DFT results

amorphous 10:1:1 indium-gallium-zinc oxide, O atom (neighbours In at 2.11 Å (which has 5 O), In at 2.17 Å (5 O), In at 2.17 Å (6 O), In at 2.18 Å (6 O)), defect-free, quenched sample 6, 1 eV broadening, energy scale calibrated to ZnO's measured peak by LAK with a full core hole on r²SCAN geometries (remark: not checked against measurements; a learned potential made the glass) => O K-edge σ_abs at peak 1 of 4 1.11 Mb, cross section at the 2nd of 4 maxima in the O K-edge NEXAFS 0.67 Mb, peak absorption cross section σ_peak at the oxygen K edge (3rd peak out of 4) 0.69 Mb, O K-edge NEXAFS peak height (absolute cross section, 4th of 4 peaks) 0.33 Mb
Al_3 cluster on α-cristobalite SiO2(101) (2.4 OSiMe3/nm², 2.4 OH/nm²), lowest form found, unreacted with the surface by r²SCAN+rVV10 (remark: this method missed its lab check; may include a change of the surface itself; an atom lies within the surface; includes the cost of raising sunken adatoms to the surface; rests on an intact structure that is metastable against reacting with the surface) => cluster binding energy per atom vs. separated adatoms on the surface (positive = bound) 0.80 eV, ΔE for detaching one adatom to infinite separation on the surface 1.75 eV
amorphous Ga-Zn-O with Ga:Zn = 5:1, O atom (bonded to 3 Ga; 2.77 Å from the defect) (the higher in shift of 2 such) at an O vacancy holding one H (charge +1; as H on metal; the missing O was bonded to 2 Ga and 1 Zn; nearest metals Ga at 2.0 Å, Ga at 2.0 Å, Zn at 2.6 Å, Ga at 3.1 Å and Ga at 3.3 Å) by r²SCAN (remark: not checked against measurements; a learned potential made the glass; without the cell's charged background, about 0.2 eV higher per unit of positive charge; with the core hole its sign may differ) => O 1s binding energy shift without final-state effects, relative to the O average in the defect-free film 0.79 eV, ΔE_B(O 1s, initial state) with respect to the same site in the defect-free cell 0.39 eV
NiSi2 (space group No. 225), fluorite-type structure, in tension along [110], other stresses relaxed by r²SCAN (remark: past the first instability in r2SCAN) => smallest nickel–silicon separation at maximum stress between atoms that were neighbours at zero strain 2.29 Å, max. Ni-Si interatomic distance at max. stress (zero-strain neighbor list) 2.61 Å, d_min(Si–Si) at peak stress (neighbor pairs of the unstrained lattice) 2.36 Å, max. Si-Si interatomic distance at max. stress (zero-strain neighbor list) 2.98 Å
a-HfO2 functionalized with OH at 6.7 groups/nm², Al atom (bonded to C and 2 Cl, and to 2 O of the surface) of intact adsorbed AlMeCl2, coverage 0.84 per nm² by PBEsol ΔSCF on r²SCAN+rVV10 geometries (remark: its lab check passed, but had no case like this; one small patch, and a learned potential made the glass; partly dissociated, with a bond stretched by over 18%; its calibration, in a metal, may not carry over) => E_B(Al 2p3/2) (adsorbate-free surface E_vac = 0, calibrated to one experimental line) 78.35 eV
one argon atom introduced into the amorphous MoN structure, mean over cells, most stable site half filled in equilibrium with ideal Ar gas by PBEsol on rescaled r²SCAN geometries (remark: not checked against measurements; the glass itself settled at a site, which makes this unsure; a most stable site has a host atom moved to another place, and a lower one may have been missed; a site's energy may be too low, if the glass itself settled; a learned potential made the glass) => lg(p_gas/bar) at 25 °C 64.4, lg(p_gas/bar) at 100 °C 52.7, lg(p_gas/bar) at 400 °C 32.1
MoSi2 (space group I4/mmm), Ca on Mo's site by RPBE on r²SCAN geometries (remark: not checked against measurements; may not be converged with the cell's size) => heat of solution of calcium (references: bulk Ca and bulk Mo) 4.46 eV
beta-Si3N4 (space group P63/m), As on Si's site, charge -3, As relaxed off the site, like an interstitial beside a vacancy, no free-carrier scattering, 1e20 defects/cm³ by PBEsol (partly with r²SCAN force constants) + T-matrix and Boltzmann transport (remark: the same calculation in r2SCAN missed its lab check on dopants that give free carriers; the defect's scattering is probably a little low; this method makes the pure crystal's conductivity far too high) => mean defect scattering rate of 2 THz phonons 5.3 ns⁻¹, mean defect scattering rate of 3 THz phonons 140 ns⁻¹, mean defect scattering rate of 4 THz phonons 130 ns⁻¹, mean defect scattering rate of 6 THz phonons 220 ns⁻¹, mean defect scattering rate of 8 THz phonons 240 ns⁻¹, mean defect scattering rate of 12 THz phonons 200 ns⁻¹
clean C54 TiSi2(001) surface, Cl atom (in Cl2Sn; bonded to Sn, and to Ti of the surface; one of 2 alike) of reacted SnCl4 (split into Cl2Sn (on Si and Ti) and 2 × Cl (on Ti)), coverage 0.64 per nm² by PBEsol ΔSCF on r²SCAN+rVV10 geometries (remark: not checked against measurements; the thin slab distorts; the surface is metastable, as it has a lower form; other products may be lower) => ΔBE(Cl 2p3/2) vs. Cl bonded to Sn in SnCl4(g) (adsorbate-free surface work function Φ added) -3.91 eV
out-diffusion of boron at the (10-11) face of ruthenium, 1.5 B atoms/nm², from its most stable site up to 2.15 Å deep to that on the surface by r²SCAN+rVV10 + harmonic transition-state theory on rescaled rev-vdW-DF2 geometries and vibrations (remark: not checked against measurements; a host atom moved far off its site) => log₁₀(k/s⁻¹) at 200 °C 9.1, log₁₀(k/s⁻¹) at 300 °C 9.8, log₁₀(k/s⁻¹) at 400 °C 10.3
rutile GeO2:Nb (P42/mnm) with Nb_Ge on 2.08% of Ge sites, 7.5×10²⁰ cm⁻³, periodic array of neutral dopants, at the undoped r2SCAN lattice, site symmetry mmm by r²SCAN (remark: not checked against measurements) => avg. NN bond length at the Nb atom 1.999 Å, d_min(Nb–NN) 1.988 Å, max. Nb NN distance 2.005 Å, distance of Nb from the ideal lattice position 0.00 Å, net magnetic moment per dopant 0.99 Bohr magnetons, mean nearest-neighbour distance at the substitution site in the pristine host 1.888 Å
interstitial hydrogen in amorphous indium tin oxide (In:Sn = 5:1), 155-atom sample no. 4, Fermi level at the conduction band minimum, against ½H2 by HSE06 (remark: a learned potential made the glass; not checked against measurements) => formation energy at the most stable site in charge state +1 -1.89 eV, formation energy at the energetically preferred site for net charge -1, taking only the hydride form for the -1 state 0.78 eV
the reaction Cu(Me-amd)* → Cu* + Me-amd* on Al-terminated θ-CuAl2(001) precovered with 6.2 C2H5 per nm², 1.46 nm² cell, Me-amd: N,N'-dimethylacetamidinate by harmonic transition-state theory on optB88-vdW//rev-vdW-DF2 (remark: the same calculation in rev-vdW-DF2 missed its lab check on clean surfaces' barriers; the surface itself rearranges; the layer rearranges into a higher form than its reference, and a lower one may exist; the layer has a lower arrangement that the search missed; the barrier may be far too high, as the path may not begin at the reactant's lowest pose; the saddle has no imaginary mode on a rigid slab; may be too fast, as any rise to the separated fragments isn't counted) => log10 k_fwd (s⁻¹) at 200 °C 7.3, log10 k_fwd (s⁻¹) at 300 °C 8.0, log10 k_fwd (s⁻¹) at 400 °C 8.6
wurtzite AlN, Si_Al–N_i center, charge -1, spin 1/2, about C1 symmetry, nucleus: Al with 4 N at 1.86 to 1.90 Å, 4.98 Å from the atom with the most spin by r²SCAN on HSE06 geometries (remark: this charge is never the stable one) => ²⁷Al quadrupolar coupling constant 2.75 MHz, integrated spin magnetization in the atom's Voronoi volume 0.007 electrons
4H-SiC, Mg_Si–Ti_Si center, 4H polytype, charge -2, C1 symmetry, local vibrational mode: the highest of 5, mostly of atoms other than the defect's Mg by PBEsol at r²SCAN's lattice (remark: may lie within the host's longitudinal optical band) => vibrational frequency in the harmonic approximation 952 cm⁻¹
amorphous 1:4:1 indium-gallium-zinc oxide, O atom (bonded to 1 In, 1 Ga and 1 Zn; 3.86 Å from the defect) at interstitial H (charge -1; as a hydroxyl; nearest metals Ga at 2.5 Å, In at 2.7 Å, In at 2.8 Å, In at 3.2 Å and Ga at 3.2 Å) by r²SCAN (remark: not checked against measurements; a learned potential made the glass; metals trap two of the electrons, and in HSE06 such forms are almost never as stable as charge +1; without the cell's charged background, about 0.2 eV higher per unit of positive charge; with the core hole its sign may differ) => O 1s binding energy shift without final-state effects, relative to the O average in the defect-free film -0.24 eV, ΔE_B(O 1s, initial state) with respect to the same site in the defect-free cell -0.07 eV
beta-ZrF4 (100), reaction Zr(OH)3* + F* → Zr vacancy + ZrF(OH)3(g) at a top Zr atom (originally bonded to 6 F), 1.54 nm² cell by rev-vdW-DF2//r²SCAN+rVV10 (remark: not checked against measurements) => etch product desorption energy 3.29 eV
rutile TiO2 with 1 Zn for Ti and 2 Ta for Ti in 16 formula units, lowest arrangement found, stress-free, space group Cm, the ideal rutile cell's axes a ≤ b by LDA (remark: the same calculation in PBEsol on the r2SCAN+rVV10 structure missed its lab check; the rutile cell can't hold a distortion that may lower it) => ion-clamped dielectric constant in the a direction 6.98, ion-clamped dielectric constant along b 6.98, clamped-ion dielectric constant in the c direction 8.16
cubic Y2O3 (space group No. 206), Hf_Y–N_O center, charge -1, spin 1/2, on the Y site with 6 O at a mean 2.28 Å, about C1 symmetry, nucleus: Y with 6 O at 2.24 to 2.38 Å, 3.81 Å from the atom with the most spin by HSE06 (remark: hardly checked against measurements for such a metal; the orbital term is left out, and may be large; the isotropic part lacks core polarization) => yttrium-89 principal hyperfine coupling closest to zero -18.2 MHz, ⁸⁹Y principal hyperfine coupling constant (intermediate in magnitude) -19.2 MHz, ⁸⁹Y principal hyperfine coupling constant (largest in magnitude) -26.5 MHz
intermediate in the aqueous cleavage of the Si-H bond of Si(SiH3)3-H (a cluster model of silicon) by F⁻, 2 further explicit waters, etchant at 1 mol/L, associative path; at this point: adduct by B3LYP-D4/C-PCM => length of the Si–H bond to the leaving group 1.580 Å, new Si–F bond length 1.928 Å, entering group–reaction centre–leaving group bond angle 180 deg
IrAl (space group No. 221), vacancy-assisted gold migration, on Al's site, paired with a vacancy of Al by r²SCAN => Bader charge on Au in the most stable configuration -0.36 e, magnetic moment of the gold atom in the minimum-energy configuration 0 Bohr magnetons, defect-induced volume change upon relaxation, lowest-energy state -1.0 Å³, nearest gold-iridium separation in the lowest-energy state 2.69 Å, nearest gold-aluminum separation in the lowest-energy state 2.94 Å
elementary step SiBr2* + * → SiBr* + Br* on Mo5Si3(110) with Si termination by optB88-vdW//rev-vdW-DF2 (remark: the same calculation in rev-vdW-DF2 missed its lab check) => activation barrier relative to the adsorbed reactant 0.60 eV, transition-state energy relative to the gas-phase reactant -2.03 eV
RhSi (space group Pnma), free-standing 0.31 nm thick (010) film, 2 atomic layers, 300 K, current along [001] by r²SCAN (remark: not checked against measurements; very sensitive to the Fermi level) => ballistic conductance per unit width 1.70 G₀/nm, Sharvin conductance per unit cross section G_Sh/A 0.427 ×10¹⁵ S/m², ballistic conductance per unit area normalised by its bulk value 1.78, conductivity relative to bulk at the same constant relaxation time 1.73
reaction 5 Ti(N(CH3)2)4(g) + 3/2 Si3H8(g) → Ti5Si3(s) + 20 CH3NCH2(g) + 13 H2(g) + 3/2 SiH4(g) by r²SCAN+rVV10//rev-vdW-DF2 (remark: this method missed its lab check, putting depositions too far uphill) => reaction energy (electronic) 28.94 eV, reaction free energy ΔG(T = 200 °C, p_i = 1 bar for each gas) 7.26 eV, reaction free energy ΔG(T = 300 °C, p_i = 1 bar for each gas) 3.48 eV, reaction free energy ΔG(T = 400 °C, p_i = 1 bar for each gas) -0.33 eV
amorphous 2:3:1 indium-gallium-zinc oxide, O atom (bonded to 1 In, 1 Ga and 1 Zn at 1.83 to 2.09 Å), defect-free, quenched sample 7 by HSE06 on r²SCAN geometries (remark: such values missed their lab check; a learned potential made the glass) => C_Q(¹⁷O) 6.08 MHz
perovskite SrHfO3 with 1 La and 1 K for Sr per 8 formula units, lowest arrangement found, stress-free, space group Pm, pseudocubic axes a ≤ b ≤ c by GGA-PBEsol (remark: not checked against measurements; includes local shifts around the defects) => mean Hf polar displacement along the a axis 0.000 Å, avg. Hf polar shift ∥ b 0.008 Å, mean Hf polar displacement along the c axis 0.016 Å, ionic dipole moment per unit volume from formal charges 4.2 μC cm⁻²
3C-GaP, O_P–V_Ga center, charge 0, C3v symmetry, atom: the defect's O, with 3 Ga as neighbours by r²SCAN => Einstein frequency along the stiffest axis (all other atoms fixed) 425 cm⁻¹, middle principal Einstein frequency of the atom with the rest of the lattice held fixed 424 cm⁻¹, Einstein wavenumber along the softest principal axis (all other atoms fixed) 269 cm⁻¹
amorphous In-Zn-O with In:Zn = 2:1, O atom (neighbours Zn at 2.03 Å (which has 4 O), Zn at 2.08 Å (4 O), In at 2.09 Å (5 O), In at 2.17 Å (5 O); 3.36 Å from the defect) at an O vacancy (charge +2; the missing O was bonded to 3 In; nearest metals In at 2.0 Å, In at 2.3 Å, Zn at 3.3 Å, In at 3.3 Å and In at 3.6 Å) by r²SCAN with half a core hole (remark: such values missed their lab check; a learned potential made the glass; the structure isn't a minimum in HSE06; includes a lasting rearrangement of the glass) => ΔE_onset (O K-edge XAS, relative to the same atom without the defect) -0.25 eV, O K-edge XAS centroid shift vs. the same atom in the defect-free structure 0.39 eV
homogeneous gas-phase protolytic reaction between Pt(CH3)Cl(CO)2 and HCl producing PtCl2(CO)2 and CH4 by ωB97X-D3(BJ) => r_Pt–Cl (new bond in product 1) 2.28 Å, Pt–Cl Mayer bond order in the first product (new bond) 0.81, Hirshfeld atomic charge of platinum in product 1 0.33 e, r_H–C (new bond in product 2) 1.10 Å, H–C Mayer bond order in the second product (new bond) 1.00
Mo(N(CH3)2)4 adsorbed on Mo(110) precovered with 5.7 CH3 per nm², 1.75 nm² cell by rev-vdW-DF2 => Bader net charge Q_ads -0.66 e, work function change upon adsorption, ΔΦ -0.20 eV, highest unscaled harmonic adsorbate frequency ω_max 3153 cm⁻¹
layered hexagonal Al0.75Sc0.25N co-doped with 4.17 cat% Mg and 4.17 cat% Si, held flat, stress-free, one quasi-random Al32Sc12Si2Mg2N48 cell by GGA-PBEsol (remark: not checked against measurements) => a lattice parameter 3.405 Å, unit-cell parameter c 4.237 Å
Ge–Si bond cleavage in Ge(SiH3)3-SiH3 (SiGe cluster model) by HF2⁻ and NH4⁺ in aqueous solution, 3 further explicit waters, etchant at 1 mol/L, its parts already together, direct path with no adduct by LC-ωPBE-D3(BJ)/SMD//B3LYP-D4 (remark: this method missed its lab check; the change with temperature is unreliable; ωB97M-V's barriers for Ge and SiGe are far above those from measured etch rates) => base-10 logarithm of the per-bond Eyring rate in s⁻¹ at 80 °C and a pre-associated etchant concentration of 1 mol L⁻¹ -17.6